Formula & Symmetry & Case & Functional & Remark & Result \\
\hline
Zr3Ga5 & Cmcm & (111) surface, slab: large & RPBE & - & DFT-RPBE adsorption energy E_ads of F -1.75 eV \\
orthorhombic Gd₂TiO₅ & - & - & r²SCAN+U & - & formation energy -3.7 eV atom⁻¹ \\
β-CdP2 & P43212 & Cr on P's site & the study of a defect (r²SCAN, against HSE06's band edges) & - & mid-gap defect formation energy in the most favourable chemical-potential limit 3.06 eV; formation energy of the defect on its preferred site (Fermi level at midgap, most favourable chemical potentials) 3.06 eV \\
Co4Al3Si & P4/mmm & - & r²SCAN & - & minimum swap energy ΔE_swap over pairs of unlike atoms -0.24 eV \\
MgGa2SiN4 & Pmn21 & (110) surface & r²SCAN+rVV10 & about 0.7 eV more on a face of like energy & χ (semilocal DFT) 1.94 eV; depth of the valence band maximum below the vacuum level in semilocal DFT 5.55 eV \\
SrMgSi & Pnma & (001) face & r²SCAN & - & surface energy per unit area 0.8 J/m² \\
PtCd2In & P63/mmc & (11-21) surface & RPBE & - & surface energy per unit area 0.6 J/m² \\
Na3Ga3Te2O12 & Ia-3d & - & r²SCAN & - & ρ 5.09 g/cc; energy relative to competing phases -34 meV/atom; cohesive energy 4.27 eV atom⁻¹ \\
BiCuS & Pnma & - & r²SCAN & - & G 13 GPa; modulus of elasticity 37 GPa \\
Pd₄GaGe₃ & Pm & - & r²SCAN & - & average volume per atom 16 Å³/atom \\
chalcopyrite cadmium germanium diarsenide & - & Ni interstitial defect (Niᵢ) & r²SCAN, against HSE06's band edges & - & EC − ED 0.31 eV; depth ΔE of the deepest defect level from the closer of Ec and Ev 0.13 eV \\
Sr2CuAl7 & P4mm & - & r²SCAN+rVV10 & - & formation energy -0.3 eV atom⁻¹ \\
B19 MoIr & Pmma & - & r²SCAN & - & rms Fermi velocity 6.38 10⁵ m/s; plasma frequency ωp along a 6.63 eV; Drude plasma frequency for E ∥ b 7.34 eV; unscreened plasma frequency along c 6.56 eV \\
SmNbO4 & C2/c & - & r²SCAN & - & electronic part of the relative permittivity (εel) 4.45; lowest zone-center optical phonon frequency 117 cm⁻¹; highest Γ-point phonon frequency including LO–TO splitting 839 cm⁻¹ \\
HfTeSe & P3m1 & - & r²SCAN+D4 & - & G 20 GPa; modulus of elasticity 48 GPa \\
CaGa2Te4 & Cccm & (131) surface & r²SCAN+rVV10 & - & surface energy per unit area 0.4 J/m² \\
V₅Ge₃ & I4/mcm & (321) face & r²SCAN & - & E_vac − EF 4.2 eV \\
Mg2HgZnTe4 & I-42m & - & r²SCAN & - & theoretical energy gap 1.5 eV \\
ZnCoB₄C₁₆N₁₆ & P3̄m1 & - & r²SCAN+rVV10 & - & formation energy 0.2 eV atom⁻¹ \\
Ag₂₄Mg₇VF₄₈ & P1̄ & - & r²SCAN & - & average volume per atom 13 Å³/atom \\
Sc₇GeS₅ & Cmcm & - & r²SCAN & - & magnetization M 0.0 μ_B/atom \\
CaCu₂O₄ & I4₁/a & (211) face & the study of adsorption in HSE06+D4 (starting from r²SCAN's structures) & - & E_ads of OH (HSE06+D4) -0.90 eV \\
Mg₃Ga₂Se₆ & C2 & - & G0W0 with spin-orbit coupling & - & theoretical energy gap 3.4 eV \\
Rh₃SbTe & Cmcm & - & r²SCAN+rVV10 & - & γ (most stable face and termination) 0.86 J/m²; work function Φ for the most stable facet and termination 4.68 eV \\